Simulation summary

formula & symmetry & method & theoretical smallest direct gap [eV] \\
\hline
CsScCdF6 & P312 & r2SCANh & 7.026 \\
cubic Rb$_2$Pt & Fm$\bar{3}$m & TASK & 2.652 \\